Calculated properties

## Nb_2 on clean MgO(100), minimum-energy configuration found, non-reacted with the surface
r2SCAN+rVV10 results
remark: this method missed its lab check
average adatom–adatom binding energy per atom of the cluster, isolated-adatom reference (positive = attractive): 1.54 eV
reaction energy for cluster(N) → cluster(N−1) + isolated adatom, all adsorbed: 3.07 eV
formation energy per metal atom (reference: bulk metal): 3.56 eV
binding energy per atom relative to free atoms (positive = bound): 3.20 eV

## Re ad-cluster of 4 atoms on Ti(0001), not reacted with the substrate
RPBE results
remark: the same calculation in r2SCAN+rVV10 missed its lab check; the slab's magnetism may be an artefact
energy of the heaped or upright form relative to the flat-lying form: 2.01 eV

## unmodified copper (110), ordered monolayer of the thiol C6H6S (R-SH → RS* + ½ H2, R = phenyl), Γ = 4.46 molecules nm⁻², 2/cell
r2SCAN+rVV10 on rev-vdW-DF2 geometries results
remark: not checked against measurements
φ (uncoated substrate): 4.55 eV

## zinc-blende Si₀.₅Ge₀.₅ [F-43m], Zn_Si, an ordered alloy, charge 0, spin 1, about C3v symmetry, nucleus: Zn with 4 Ge at 2.37 to 2.46 Å, part of the defect, 2.46 Å from the atom with the most spin
PBEsol on HSE06 geometries results
remark: probably depends on the cell's size
spin-up minus spin-down electron count in the atom's Voronoi cell: 0.108 electrons

## hydroxylated α-cristobalite SiO₂(101) (single silanols, 4.9 OH/nm²), band of the Si-O stretch of OH bonded to Si (the higher in wavenumber of 2 such; one mode per cell) at the reacting site after the step Zn-O-H* + Hf(NMe2)4 → Zn-O-Hf(NMe2)3* + HNMe2 (earlier: ZnMe2 binds at O-H and loses Me as CH4, then H2O replaces the grafted group's Me with OH, releasing CH4), slab model with a cell area of 1.6 nm²
r2SCAN+rVV10 results
remark: such values missed their lab check in r2SCAN+rVV10; the product may have lower forms
ω_harm: 994 cm^-1
harmonic wavenumber with deuterium substituted for hydrogen: 988 cm^-1

## gaseous AlBr3(thf), name: tribromo(tetrahydrofuran)aluminium
binary-encounter-Bethe (BEB) theory on G0W0 levels//ωB97X-D3(BJ) results
remark: not checked against measurements
electron-impact TICS at 12 eV: 1.49 Å²
electron-impact TICS at 15 eV: 5.35 Å²
electron-impact TICS at 20 eV: 11.7 Å²
electron-impact TICS at 30 eV: 20.4 Å²
electron-impact TICS at 50 eV: 26.7 Å²
electron-impact TICS at 70 eV: 27.5 Å²

## cubic cobalt (Co) [Fm-3m], Br–vacancy complex, ferromagnetic, Br coordinated by 12 Co, including the vacancy formation energy, referenced to HBr with H₂ released
r2SCAN on rescaled RPBE geometries results
remark: not checked against measurements; this functional tends to overestimate metals' moments
dissolution energy neglecting zero-point vibrations: 4.09 eV
dissolution energy with RPBE zero-point correction: 4.08 eV

## initially unpassivated GaN(10-10) with hydrogen adsorbed to an areal density of 12.2 atoms/nm², removal of one surface atom as NH3(g), in-plane supercell area: 0.99 nm2
rev-vdW-DF2//r2SCAN+rVV10 results
remark: not checked against measurements; an upper bound
removal energy at the easiest site found, with any ligands taken from the surface: 3.24 eV

## the reaction OH* → H* + O* on Ir(211) precovered with 9.1 O per nm², 1.09 nm² cell
optB88-vdW//rev-vdW-DF2 results
remark: the same calculation in rev-vdW-DF2 missed its lab check on clean surfaces' barriers; the layer rearranges into a lower form than its reference; the layer rearranges into a higher form than its reference, and a lower one may exist; the layer has a lower arrangement that the search missed; the search may have missed a lower arrangement of the layer
E_TS − E(separately adsorbed products): 0.62 eV

## diffusion of the pair of substitutional Ru and a vacancy on Al sites along the Σ5 (210)[001] symmetric tilt grain boundary in L12 Al3Sc
PBEsol results
remark: not checked against measurements
migration barrier E_m, [001] direction: 1.67 eV

## GaAs (F-43m) with P on 6.25% of the As sites (1.4×10²¹ cm⁻³), periodic array of neutral dopants, at the undoped r2SCAN lattice, no spin-orbit coupling
HSE06 on r2SCAN geometries results
remark: not checked against measurements
rms electron–defect scattering matrix element of the dopant multiplied by supercell volume Ω, for q = 1.11 Å⁻¹ at 0.41 eV from the conduction band edge: 2 eV Å³

## a regular In-O bond near the interface of Al2O3 on cation-terminated In0.5Ga0.5As(001), 0.5 Å into the amorphous Al2O3 from interface 1, the upper cation-terminated (001) face of In0.5Ga0.5As against Al2O3, total charge 0, reaction: among the atoms of In-O + HF, a step that breaks In-O and F-H and forms O-H
r2SCAN+rVV10 results
remark: one path at one site in one model; a more direct path may be much lower; not checked against measurements
ΔE‡ (forward): 0.04 eV
activation energy of the reverse reaction: 1.11 eV

## SiH₂CH₃/Si-terminated NbSi₂(10-12) with an I precoverage of 5.2 nm⁻², periodic surface cell of 1.53 square nanometres
rev-vdW-DF2 results
remark: this method missed its lab check on clean surfaces; the layer rearranges into a higher form than its reference, and a lower one may exist
ΔE_f (vs. CH₄(g), SiH₄(g), H₂(g)): -0.43 eV
shift in adsorption energy vs. the clean surface (positive if weaker): 0.43 eV

## the reaction PF* → F* + P* on Si-terminated Mo5Si3(110)
r2SCAN+rVV10//rev-vdW-DF2 results
remark: not checked against measurements
energy of reaction with all species adsorbed separately: -1.27 eV

## Ge substituting for Al at the Σ3 (111)[1-10] symmetric tilt grain boundary in CsCl-type NiAl, one solute atom per 0.57 nm²
RPBE results
remark: not checked against measurements; the fracture surfaces are metastable
Δ(2γ_int) per solute atom in the Rice-Wang model, solute at its most stable site on either fracture surface (negative = embrittling): -0.99 eV

## reactant complex of the gas-phase ligand exchange TaH3Cp2 + AlCl3 → TaH3CpCl + AlCpCl2, total electron spin 0
ωB97X-D3(BJ) results
distance between the Al and C atoms that become bonded in the reaction: 3.25 Å
Mayer bond order for the aluminum–carbon bond established in the course of the reaction: 0.03